Calculated properties

1. Sn2Ge2SSe7 (P3m1), neutral S-on-Se antisite defect (site 4 of 7), 36-atom cell: HSE03 theoretical max. energy gap near EF 0.403 eV, theoretical ε(lowest unoccupied) − ε(highest occupied) 0.403 eV
2. MnMoAs (F-43m), (110) face, 7.9 Å film: DFT (PBEsol) surface formation energy 2.41 J m⁻²
3. InGaBAs3 (Imm2), P substituting for As (next to 2 B), 1 in 15: HSE06 hybrid DFT (remark: doubtful: it includes the strain energy of another functional's geometry) substitutional energy -0.09 eV
4. TiAuAl (P-6m2), (11-20) surface, 10.9 Å film: rev-vdW-DF2 N(E) within ~0.2 eV of EF 1.069 states/eV per atom
5. RuMo4Ti3N8 (Cm), neutral N-site vacancy (site 6 of 8), 32-atom cell: r2SCAN meta-GGA N(E) within ~0.4 eV of EF 0.333 states/eV per atom
6. AgC2N3 (Pnma), Mo substituting for Ag, 1 in 8: DFT (PBEsol) (remark: doubtful: the cell isn't fully relaxed) theoretical max. energy gap near EF 0.789 eV, theoretical ε(lowest unoccupied) − ε(highest occupied) 0.583 eV
7. Al4Zn3La2Mg (P-4m2): DFT (PBEsol) N(E) within ~0.4 eV of EF 0.339 states/eV per atom
8. Sc3Sb2Te (C2/m), (010) face, 12.3 Å film: DFT (PBEsol) N(E) within ~0.2 eV of EF 0.666 states/eV per atom
9. Co4PdPt3 (Cm): PET-OMat-S (machine-learned potential) polycrystalline shear modulus in the Voigt-Reuss-Hill approximation 69.89 GPa, Young's modulus (Voigt–Reuss–Hill average) 186.6 GPa, frequency of the highest optical mode at Γ in the computed cell 260.2 cm-1, νH 0.335, polycrystalline longitudinal sound velocity 4.436 km/s, transverse sound velocity vt of the polycrystalline aggregate 2.209 km/s
10. Zn4S2SeTe (P3m1), I substituting for Te (site 1 of 2), 1 in 8: r2SCAN meta-GGA a-axis length 4.001 Å, c-axis length 26.25 Å, average distance from the dopant site to its 4 nearest neighbors 2.810 Å, relative variation of the volume per atom 0.950 %
11. TaSe3 (P21/m): MS1 N(E) within ~0.4 eV of EF 0.178 states/eV per atom
12. Cu2MgSe2 (R-3m), (10-11) face, 10.0 Å film: HSE06 hybrid DFT mean NN distance 2.464 Å, film thickness measured between the outermost atomic centers 8.548 Å, minimum nearest-neighbour distance 2.404 Å
13. CuHf4P (P4/mcc), (101) face, 8.1 Å film: r²SCAN+SOC work function φ 3.65 eV
14. RuTi2 (Cmcm), (001) face, 11.0 Å film: r2SCAN meta-GGA work function φ 4.52 eV
15. In2Ca5 (C2/c), neutral In-site vacancy, 28-atom cell: r2SCAN meta-GGA N(E) within ~0.4 eV of EF 0.564 states/eV per atom
16. ordered PbS0.5Se0.5 (P4/mmm), neutral Se-site vacancy, 32-atom cell: r2SCAN meta-GGA average nearest-neighbor outward relaxation at the defect site -0.098 Å, largest displacement of a host atom 0.106 Å